First-principles data

* BaCd2SbBi (P3m1): SevenNet-l3i5 (machine-learned potential) VRH shear modulus G 7.16 GPa, Young's modulus E in the Hill approximation 19.79 GPa, c11 39.58 GPa, c12 20.87 GPa, c13 23.11 GPa, c33 41.02 GPa
* MoNi4 (I4/m), (001) surface, 3.5 Å film: DFT (PBE) (remark: doubtful: it includes the strain energy of another functional's geometry) surface energy σ 2.5 J/m^2
* FePd (R3̄m): DFT (PBE) DOS near EF (about ±0.2 eV) 0.910 states/eV per atom, average Fermi velocity 3.729 10⁵ m/s, near-EF spin polarization -69.11 %, maximum spin magnetic moment on a single atom 2.918 μ_B [experiment: FePd (CuAu type, P4/mmm): ordered moment = 2.9 μB (for Fe, ordered state)]
* zinc-blende InSb (F-43m), (110) surface, 11.7 Å film: DFT-LDA ionization energy 4.7 eV [experiment: ionisation energy = 4.84 eV (single crystal, (110) face, 1x1 surface)]